{"formula": "Al3Nb", "sg": "I4/mmm", "case": "Ni on Al's site, the 4d Al site, D022 structure", "xc": "RPBE + defect scattering theory", "remark": "not checked against measurements; only the initial slope, as a whole at.% may add far less", "residual resistivity in the dilute limit (averaged over directions) [μΩ cm per at.%]": 114}
{"formula": "α-cristobalite SiO2(101) with 4.9 single silanols per nm²", "case": "O atom (in C4H11O2Si; bonded to H and Si; accepting an H bond from O, donating an H bond to O) of the adsorbed product of the step O-Si(nPr)(OMe)2* + H2O → O-Si(nPr)(OH)(OMe)* + MeOH (earlier: Si(nPr)(OMe)3 binds at O-H and loses OMe as MeOH), coverage 0.61 per nm²", "xc": "PBEsol ΔSCF on r2SCAN+rVV10 geometries", "remark": "not checked against measurements; the product may have lower forms", "core-level O 1s binding-energy shift (relative to O bonded to 2 H in gaseous H2O) [eV]": -1.59}
{"formula": "otherwise Br-saturated Si(001)(2×1)", "case": "reaction SiH2Cl2(g) → SiHCl2* + H* (dissociative adsorption) at the two atoms of one dimer (bare Si and bare Si), surface cell area 2.36 nm²", "xc": "transition-state theory on rev-vdW-DF2//r2SCAN+rVV10", "remark": "r2SCAN+rVV10 missed its lab check on barriers", "log10 of the rate constant of crossing the barrier in s⁻¹ (from the adsorbed state, 800 °C)": 10.3, "log10 of the rate constant of crossing the barrier in s⁻¹ (from the adsorbed state, 1000 °C)": 10.6}
{"formula": "amorphous TiO2 with 4.1 OH/nm²", "case": "reaction [C5H7O2]* + HfCl4 → Cl* + [C5H7O2]HfCl3* at a full inhibitor layer of acetylacetone (enol) (bound by Hacac + OH* → C5H7O2* + H2O; 2.0 per nm²), 1.46 nm² surface unit cell", "xc": "HSE06-D3(BJ)//r2SCAN+rVV10", "remark": "not checked against measurements; one patch of a glass that a learned potential made", "reaction energy (from the separated reactants to the adsorbed products) [eV]": -1.32}
{"formula": "amorphous InGaZnO4 quenched at 270 K/ps", "case": "O atom (bonded to 2 In and 2 Zn at 1.98 to 2.42 Å), quenched structure 4, no defects", "xc": "LAK on r2SCAN geometries", "remark": "such values missed their lab check; a learned potential made the glass", "quadrupole coupling C_Q of ¹⁷O [MHz]": 3.61}
{"formula": "Ru(cyclo[C(C(CH3)2)CHCHC(CH3)CHCH])(chd) adsorbed on Ru(0001)", "case": "chd: 1,3-cyclohexadiene", "xc": "optB88-vdW//rev-vdW-DF2", "remark": "the same calculation in rev-vdW-DF2 missed its lab check; a bond is so stretched that an adsorbate may be little more than its pieces; some starts fell apart, so it may be short-lived", "formation energy (against Ru(s), CH4(g) and H2(g)) [eV]": 12.46}
{"formula": "bond scission of adsorbed CH3CHCH2 that gives CH3CHCH* and H* on molybdenum (110)", "xc": "RPBE//rev-vdW-DF2", "activation barrier from the adsorbed reactant [eV]": 0.43, "energy of the transition state relative to the gas-phase reactant [eV]": -0.29}
{"formula": "polar orthorhombic (Pca21) HfO2", "case": "(011) film at 0% biaxial strain, uniform polarization reversal with oxygen crossing the cation planes, through Pbcm", "xc": "HSE06 on r2SCAN+rVV10 geometries", "remark": "not checked against measurements", "switching barrier [meV per formula unit]": 201.8}
{"formula": "monolayer H-MoSTe (Te-Mo-S from bottom to top) on monolayer MoSe2 with AbA BaB stacking", "case": "stacking sequence read from the bottom up, capital letters denote anions, lattice-matched by strain", "xc": "DFT (LDA)", "remark": "not checked against measurements", "calculated band gap [eV]": 0.82}
{"formula": "polar Pca2₁ HfO2 with anion-site N at 6.25% and charge-compensating O vacancies at 3.12% of the O sites", "case": "no external stress, supercell composition Hf32O58N4", "xc": "DFT (LDA)", "mean static permittivity (at fixed strain)": 25.3, "static permittivity along the long axis a (at fixed strain)": 20.3, "static permittivity along b (at fixed strain)": 26.0, "static permittivity along the polar axis c (at fixed strain)": 29.8}
{"formula": "Si–C bond-breaking reaction of Si(OH)3-CH2SiH3 (a cluster modeling SiC or SiCO) with F⁻ in water", "case": "6 extra explicit H2O, [etchant] = 1 M, associative pathway", "xc": "r2SCAN-D4/SMD//B3LYP-D4", "remark": "this method missed its lab check; the change with temperature is unreliable", "log10 of the Eyring rate per bond in s⁻¹ (80 °C, 1 mol/L of etchant)": -6.7}
{"formula": "tetragonal P42/nmc ZrO2 with Ga and Ta substituting 3.12% and 3.12% of the cations, respectively", "case": "relaxed lattice parameters and positions (zero stress), one Zr30GaTaO64 SQS, no configurational averaging", "xc": "r2SCAN+rVV10", "effective coordination number of Ga": 4.0, "mean bond length of Ga [Å]": 1.896, "effective coordination number of Zr": 6.6, "mean bond length of Zr [Å]": 2.149, "effective coordination number of Ta": 5.1, "mean bond length of Ta [Å]": 1.976}
{"formula": "gas-phase abstraction reaction of SiBr4 with CH3 to give SiBr3 and CH3Br", "xc": "PBE0-D3(BJ)//ωB97X-D3(BJ)", "remark": "the same calculation in ωB97M-V missed its lab check on activation energies; the saddle lies below the separated products", "activation enthalpy at 298 K (from separated reactants, doublet path) [kJ/mol]": 65.2}
{"formula": "SiCl4 adsorbed on bare rutile GeO2(110)", "case": "coverage 0.93 per nm², intact", "xc": "r2SCAN+rVV10", "remark": "at best metastable, as a reacted form is lower in r2SCAN+rVV10", "shortest nonbonded distance from adsorbate Cl to surface Ge [Å]": 2.98, "largest change in Si-Cl bond length on adsorption [Å]": -0.024}
{"formula": "C penetration into Al-terminated θ-CuAl2(001)", "case": "1.4 C atoms per nm², from the lowest-energy adsorption site to the lowest-energy subsurface site at depth ≤ 2.15 Å", "xc": "RPBE on rescaled rev-vdW-DF2 geometries", "remark": "not checked against measurements", "overall barrier (without zero-point energy) [eV]": 1.21}
{"formula": "interface between two L1_2-Al3Sc(111) slabs with 8.1 interfacial Cl atoms per nm²", "case": "listed from the bottom up, close-packed rows parallel, the two leads twinned", "xc": "DFT-PBEsol", "remark": "the same calculation in r2SCAN missed its lab check; an idealized interface; the parted faces rebuild; a lower structure may exist", "work of separation (at the weakest cut) [J/m²]": 0.31}
{"formula": "near-interfacial V_O in an amorphous Al2O3/SiO2 bilayer, both layers amorphous", "case": "0.5 Å into the amorphous Al2O3 from interface 2, site bonded to 3 Al, E_F at the VBM of amorphous Al2O3, vs. O2 molecules", "xc": "DFT (r2SCAN)", "remark": "one site in one model; includes a wider rearrangement of the stack; not converged with the cell's size; a lower structure may be missing; not checked against measurements", "formation energy (charge +2) [eV]": 0.74}
{"formula": "the gas-phase ion-pair formation e⁻ + SiH3(NMe2) → SiH3⁻ + NMe2⁺ + e⁻", "xc": "CCSD(T)//ωB97X-D3(BJ)", "remark": "not checked against measurements; a ground state's spin is unsure; the ion is taken intact, though it has a lower isomer", "thermochemical threshold energy at 0 K [eV]": 11.40}
{"formula": "hydrogenated amorphous silicon carbonitride (SiCN:H) with 39% H (modelled as Si36N22C28H54)", "case": "reaction Si-CH3 + CH3OH → Si-OCH3 + CH4 of one molecule with one Si-CH3 bond, at one 1.87 Å bond picked for a low transition state, with the attacked Si bonded to 2 N and 2 C, and the leaving C to 3 H and 1 Si at angles of 109°, 110° and 114° to the bond", "xc": "PBE0-D3(BJ) on r2SCAN+rVV10 geometries", "remark": "the same calculation in r2SCAN+rVV10 missed its lab check on reaction energies; the glass is a bond-switching model", "reaction energy (from the free gas and the empty glass, with the by-product removed to the gas, negative if favourable) [eV]": -1.43}
{"formula": "perovskite SrTiO3 with 1 Ba for Sr in 4 formula units", "case": "(111) film at +2% biaxial strain, space group Pm", "xc": "HSE06 on r2SCAN+rVV10 geometries", "remark": "not checked against measurements; for one orientation of the dopants", "calculated band gap [eV]": 3.68}
{"formula": "reaction Ti(CH3)(Cp)* → Ti(CH3)* + (Cp)* on Al-terminated Al3Ti(110)", "xc": "optB88-vdW//rev-vdW-DF2", "remark": "this method puts whole depositions too far uphill", "reaction energy (each species adsorbed separately) [eV]": 1.25}
{"formula": "dissociative electron ionisation of an isolated MoSCl molecule into MoCl⁺, atomic sulfur and 2 outgoing electrons", "xc": "PBE0-D3(BJ)//ωB97X-D3(BJ)", "remark": "not checked against measurements", "thermochemical threshold energy at 0 K [eV]": 12.45}
{"formula": "amorphous In-Ga-Zn oxide (In:Ga:Zn = 1:3:6)", "case": "In atom (bonded to 6 O at 2.11 to 2.36 Å), defect-free, quenched sample 4", "xc": "DFT (r2SCAN)", "remark": "such values missed their lab check, which had only other elements; a learned potential made the glass", "quadrupole coupling C_Q of ¹¹⁵In [MHz]": 164, "field-gradient asymmetry η": 0.43}
{"formula": "gas-phase reaction BMe2(tBu) → BHMe2 + Me2C=CH2", "xc": "ωB97M-V//PBE0-D3(BJ)", "remark": "this method missed its lab check", "activation enthalpy at 298 K (one step) [kJ/mol]": 135.6, "Gibbs energy of activation at 298 K and 1 bar (one step) [kJ/mol]": 145, "Gibbs energy of activation at 500 K and 1 bar (one step) [kJ/mol]": 151, "Gibbs energy of activation at 700 K and 1 bar (one step) [kJ/mol]": 156}